AlN [P63mc], ordered alloy with S on 1 of 8 N sites, wurtzite structure, neutral Al8N7S cell of symmetry P3m1, in shear on (10-10) along [-12-10], other stresses relaxed by PBEsol (remark: not checked against measurements; earlier instabilities weren't tested) → ideal shear strength τ_max (first peak of true stress vs. strain) 14.6 GPa, engineering shear strain γ at the ideal shear strength 21 %, relative change in ideal shear strength τ_max vs. the pure host -12.9 %
Si [Fd-3m], ordered alloy with As on 1 of 32 Si sites, neutral Si31As cell of symmetry I-43m, in shear on (111) along [11-2], other stresses relaxed by RPBE (remark: not checked against measurements; earlier instabilities weren't tested) → ideal shear strength τ_max (first peak of true stress vs. strain) 7.50 GPa, engineering shear strain γ at the ideal shear strength 28 %, relative change in ideal shear strength τ_max vs. the pure host -3.9 %